{"formula": "BaSrZrNbO6", "sg": "F-43m", "xc": "r²SCAN", "density [g/cm³]": 5.981, "mean distance to the nearest neighbour [Å]": 2.209, "lattice constant a [Å]": 8.247, "mean distance from the Zr site to its 6 nearest neighbours [Å]": 2.101}
{"formula": "CaF2-type CoSi2", "case": "at 12 GPa", "xc": "PBE", "remark": "without LO-TO splitting", "highest zone-center phonon frequency [cm⁻¹]": 371}
{"formula": "Cd5S4Se", "sg": "R3m, no. 160", "case": "at 6 GPa", "xc": "PET-OMat-S (machine-learned potential)", "volume [Å³ per atom]": 24}
{"formula": "TaTiSi2", "sg": "P-6m2, no. 187", "case": "-3.6% biaxial strain in the (010) plane, other dimensions held", "xc": "PBEsol", "mean distance to the nearest neighbour [Å]": 2.566, "shortest distance from Ta to its first shell of neighbours [Å]": 2.620, "longest distance from Ta to its first shell of neighbours [Å]": 2.914}
{"formula": "half-Heusler PtTiGe", "case": "+1.6% biaxial strain in the (001) plane", "xc": "WC", "calculated smallest direct gap [eV]": 1.669}
{"formula": "TaHfS2Te2", "case": "two-dimensional crystal, +1% biaxial strain in its plane", "xc": "LDA", "work function [eV]": 4.8}
{"formula": "CuNi", "sg": "Cmmm, no. 65", "xc": "rSCAN", "density of states at the Fermi level [states/eV per atom]": 0.743, "mean Fermi velocity [10⁵ m/s]": 3.792}
{"formula": "Si3GeSn2", "sg": "Imm2, no. 44", "xc": "SevenNet-0 (machine-learned potential)", "remark": "doubtful: it relaxed to a cell whose proportions differ from the given one's by over 8%", "volume [Å³ per atom]": 25}
{"formula": "VTaO5", "sg": "P2/m, no. 10", "case": "+3% biaxial strain in the (001) plane", "xc": "PBEsol", "lattice constant a [Å]": 5.586, "lattice constant b [Å]": 3.526, "lattice constant c [Å]": 11.69, "density [g/cm³]": 4.505, "mean distance to the nearest neighbour [Å]": 1.788, "shortest distance from O to its first shell of neighbours [Å]": 1.661}
{"formula": "ZrWSiN", "sg": "R3m", "case": "on the lattice of ZrTaSiN", "xc": "LDA", "density of states within about 0.2 eV of the Fermi level [states/eV per atom]": 0.662, "mean Fermi velocity [10⁵ m/s]": 3.253}
{"formula": "TaHfO4", "sg": "Cmmm, no. 65", "xc": "MACE-MPA-0 (machine-learned potential)", "lowest optical phonon at the zone centre (negative if imaginary) [cm⁻¹]": 78.65}
{"formula": "In4TeSe2S", "sg": "P3m1, no. 156", "xc": "MACE-MPA-0+D3(BJ) (machine-learned potential)", "lowest optical phonon at the zone centre (negative if imaginary) [cm⁻¹]": 15.55}
{"formula": "MgTa", "sg": "Pm-3m, no. 221", "xc": "PBE", "volume [Å³ per atom]": 19}
{"formula": "Ta2NbAsO10", "sg": "Amm2", "case": "+3% biaxial strain in the (001) plane", "xc": "PBE", "longest distance from O to its first shell of neighbours [Å]": 2.031, "strain normal to the (001) plane [%]": -1.830}
{"formula": "GaGeSiO6", "sg": "P2, no. 3", "xc": "LDA", "formation energy [eV per atom]": -2.0}
{"formula": "CuMgO2", "sg": "P3m1, no. 156", "case": "P3m1 order with 25% unlike pairs", "xc": "LDA", "remark": "doubtful", "volume [Å³ per atom]": 11}